First-principles data

LDA run on rutile germania (P4₂/mnm), neutral missing oxygen atom (V_O), supercell of 24 atoms, under oxygen-rich conditions (remark: doubtful: it includes the strain energy of another functional's geometry) finished: energy of formation = 5.27 eV
GGA-PBE run on Pb₄SnSe₅ (R-3m) finished: V/N = 29.6 Å³/atom
GGA-PBEsol run on La₂ScInO₆ (P2₁/c) (remark: doubtful) finished: electron effective mass m* = 0.82 m0
MACE-MPA-0+D3(BJ) (machine-learned potential) run on La2ScAlO6 (R-3) finished: V/N = 12.0 Å³/atom
GGA-PBE run on Ga₄P₃N (P-43m), silicon incorporated on the nitrogen sublattice (Si_N), 1 of 4 replaced (remark: doubtful) finished: electronic DOS in a window of about ±0.4 eV centered on the Fermi energy = 0.137 states/eV per atom
PBE0+D3(BJ) run on Y2ScInN4 (I-4m2), (100) surface, 4.8 Å film finished: ionization energy = 4.30 eV
HSE run on SnSi4C5 (R3m), Sb substituting for Si (site 2 of 4), 1 in 12 finished: calculated occupied-unoccupied gap = 0.000 eV
MS2 run on NiClI (R3m), sheet, 2-layer finished: maximum site-projected spin moment = 1.520 μB
PET-OMat-S+D3(BJ) (machine-learned potential) run on GeP (C2/m), sheet, 2 layers finished: cleaving energy = 0.45 J m-2
r²SCAN run on Ru₅Rh (C2/m), (100) surface, 13.1-Å-thick slab finished: electronic DOS in a window of about ±0.2 eV centered on the Fermi energy = 1.181 states/eV per atom
HSE run on In₅Al₃N₈ (Cm) finished: calculated largest eigenvalue gap in the neighborhood of the Fermi level = 1.921 eV, calculated occupied-unoccupied gap = 1.921 eV
GGA-PBE run on InGaSe₃, lead incorporated on the indium sublattice (Pb_In) in a sheet, Pb doping level: 25% (remark: doubtful) finished: vacuum work function = 5.48 eV
GGA-PBE run on W (Im-3m), (111) surface, 6.4 Å film (remark: doubtful: it includes the strain energy of another functional's geometry) finished: surface energy σ = 3.79 J m-2; vs lab value: W (Im-3m): mean surface energy 2.9 J/m² (crystal-vapour)
GGA-PBE run on rock-salt SrTe (Fm-3m), (110) surface, 4.8 Å film finished: nearest-neighbor distance averaged over all atoms = 3.176 angstrom, slab thickness between the outermost nuclei = 2.610 angstrom, shortest interatomic distance = 3.176 angstrom
LDA run on Ge₂SSe (P2₁/m) (remark: without LO-TO splitting) finished: highest optical phonon frequency at Γ = 298 cm^-1
PET-MAD-S 1.6 (machine-learned potential) run on IrPdSi₂ (Pmn2₁), (100) surface, 5.2-Å-thick slab finished: surface energy σ = 1.91 J m-2